Simulation summary

DFT (r2SCAN) predicts that the (010) surface plane of Pb3S2Sn2Te3 (Cm) (4.4 Å film) has a computed band gap of 1.4 eV. vdW-DF-cx gives ordered ZnS0.625Se0.375 (Pmm2) a computed widest gap near the Fermi level of 1.678 eV and a computed gap between filled and empty levels of 1.678 eV. DFT (PBEsol) predicts that the (110) surface plane of AgY5 (P4/mmm) (7.5 Å film) has a work function of 3.0 eV. DFT (PBEsol) predicts that the (110) surface plane of LaS4Tl5 (C2/m) (8.1 Å film) has an electron affinity of 3.6 eV. MACE-MPA-0 (machine-learned potential) gives a neutral Vac_{Fe} center (site 3 of 6) in Fe14GeMn (Cmmm) (32-atom cell, from the pure elements) a formation energy of 1.4 eV. DFT (r2SCAN) gives ordered Ti2CS0.5Se0.5 (P-6m2) a volume of 13 Å³ per atom. DFT (PBEsol) predicts that a neutral Vac_{Se} center (site 4 of 4) in BaGe3Se4 (Pm) (32-atom cell, from the pure elements) has a formation energy of 2.2 eV. DFT (PBEsol) predicts that a neutral O vacancy (site 2 of 2) in LiCO2 (P21/c) (32-atom cell) has a computed widest gap near the Fermi level of 2.419 eV and a computed gap between filled and empty levels of 1.316 eV. DFT (PBEsol) predicts that the (001) surface plane of CoPt2 (Cmcm) (9.5 Å film) has a mean distance to the nearest neighbour of 2.587 Å, a distance between the film's outermost nuclei of 7.611 Å and a shortest distance between two atoms of 2.493 Å. TM gives a neutral Zn_{i} center in B2O5SrZn (C2) (27-atom cell) a computed widest gap near the Fermi level of 2.866 eV and a computed gap between filled and empty levels of 2.866 eV. DFT (r2SCAN) gives the (110) surface plane of Co3Ni2Pd (P4/mmm) (5.3 Å film) a density of states within about 0.2 eV of the Fermi level of 0.991 states/eV per atom, a spin polarisation near the Fermi level of -71.99 % and a largest spin moment on one atom of 2.212 μB. DFT (r2SCAN) predicts that Fe2La4OsRhSi8 (Cm) has a density of 6.611 g/cm³, a mean distance to the nearest neighbour of 2.553 Å, a lattice constant a of 8.464 Å, a lattice constant b of 8.186 Å, a lattice constant c of 8.849 Å and a β of the conventional cell of 103.8 °. hybrid DFT (HSE06) predicts that a P_{N} center (site 2 of 2) in C3N4Nb7 (P-6m2) (25% P) has a density of states within about 0.4 eV of the Fermi level of 0.379 states/eV per atom. HSE06+D3(BJ) predicts that an ultrathin sheet of TaTe5 (Cmcm) (2 layers) (remark: doubtful) has a work function of 4.1 eV. r2SCAN+SOC predicts that the (10-10) surface plane of Au6Ba2Sr (P6/mmm) (14.3 Å film) has a work function of 3.2 eV. vdW-DF2 predicts that a Hg_{In} center (next to 4 As) in As4In5N (I-4) (1 in 20) has a substitution energy of 1.6 eV.